Calculated properties

* cubic BAs (boron monoarsenide) (space group F-43m), titanium on a boron site at a coherent twin boundary (CTB) on (111), twinned by rotation, not reflection, net charge +1: r²SCAN (VASP) (remark: not checked against measurements; uncertain by about 0.005 eV from the potential step across the fault) segregation energy (on the site nearest the fault plane, negative if bound, from the side of the polar fault on which the guest's energy is lower) 0.139 eV, segregation energy (on the lowest site near the fault, negative if bound, from the side of the polar fault on which the guest's energy is lower) -0.282 eV
* CH3OH adsorbed on Ru(0001) with a precoverage of 5.9 CO nm⁻², surface cell area 1.02 nm²: rev-vdW-DF2 (remark: this method missed its lab check on clean surfaces) adsorption energy (negative if bound) -1.06 eV, change in adsorption energy from the clean surface (positive if weaker) -0.30 eV
* amorphous oxide with a metal composition of In:Ga:Zn = 5:1:6, O atom (bonded to 3 In and 1 Ga; 3.58 Å from the defect) at an O vacancy holding two H (charge 0; as two H on metals; the missing O was bonded to 1 In and 2 Zn; nearest metals Zn at 1.9 Å, In at 2.1 Å, Zn at 2.1 Å, Zn at 2.8 Å and Zn at 3.0 Å): DFT (r2SCAN) (remark: such values missed their lab check; a learned potential made the glass; includes a lasting rearrangement of the glass) quadrupole coupling C_Q of ¹⁷O -1.78 MHz, field-gradient asymmetry η 0.61
* gas-phase ion-pair formation e⁻ + Te(OiPr)2 → Te(OiPr)⁻ + OiPr⁺ (rearranged) + e⁻: CCSD(T)//ωB97X-D3(BJ) (remark: not checked against measurements) thermochemical threshold energy at 0 K 6.35 eV